First-principles data

Formula	Case	Theory	Mo–S distance between the reacting atoms in the transition state [angstrom]	Cl–Si distance between the reacting atoms in the transition state [angstrom]	Mo–Cl distance between the reacting atoms in the transition state [angstrom]	S–Si distance between the reacting atoms in the transition state [angstrom]
(2×1)-reconstructed Si(100) with each dimer capped by one NH2 and one H (NH2 groups all on the same side of the row)	reaction [C4H9S]* + MoO2Cl2 → Cl* + [C4H9S]MoO2Cl at a full inhibitor layer of butanethiol (bound by BuSH + NH2* → C4H9S* + NH3; 3.4 per nm²), less one molecule per cell,, simulation cell cross-section 1.18 nm²	r2SCAN+rVV10	2.49	2.24	2.72	2.85